First-principles data

Formula, Symmetry, System, Method, Remark, Result
Cu2MnGaSe4, I-4, +1.6% biaxial (001) strain at constant perpendicular cell length, DFT (PBE), -, DOS within ~0.2 eV of E_F 0.363 states/eV per atom; spin polarisation in the vicinity of the Fermi level 98.46 %; largest local magnetic moment (spin contribution) 3.980 Bohr magnetons; strain-induced change in total energy 4.157 meV per atom; ⟨σ_∥⟩ (tension positive) 1.846 GPa
PdTe2, P-3m1, "(0001) biaxial strain, ε = -3%", DFT (PBEsol), -, DOS within ~0.2 eV of E_F 0.491 states/eV per atom; strain-induced change in total energy 16.75 meV per atom; ⟨σ_∥⟩ (tension positive) -3.777 GPa
NbReS2Se2, R3m, "(0001) biaxial strain, ε = +3%", LDA (VWN), "doubtful: the average over energy may be far from the value at the Fermi level itself, and can even change the other way", DOS within ~0.2 eV of E_F 0.658 states/eV per atom
TiMoGeSi3, C2, -, RPBE, -, DOS within ~0.2 eV of E_F 0.428 states/eV per atom